Computed values

| Crystal | Case | Theory | Remark | Energy change on adsorption of the intact reactant (negative if bound) [eV] | Relative energy of the product (separated reactants = 0) [eV] |
|---|---|---|---|---|---|
| Si(100)-(2×1), with one F on each dimer atom | etch step (*Si)2SnF2 + HF(g) → (*Si)SnF3 + *SiH (HF breaking the Sn-Si back bond; once the site has reacted with 1 F2; Sn in place of the reacting Si atom), 1.18 nm² cell | RPBE//r2SCAN+rVV10 | not checked against measurements | 0.01 | 0.22 |